DFT results

With r2SCAN+rVV10, we obtain for GaMe3 adsorbed on bare amorphous InGaZnO4 (coverage 0.86 per nm², intact) (remark: one small patch, and a learned potential made the glass; at best metastable, as a reacted form is lower in r2SCAN+rVV10) a deformation energy of the surface of 0.45 eV, an adsorbate contribution to the deformation energy of 0.74 eV, an interaction energy between the deformed adsorbate and the deformed surface of -2.92 eV and a non-local dispersion part of the adsorption energy of -0.35 eV.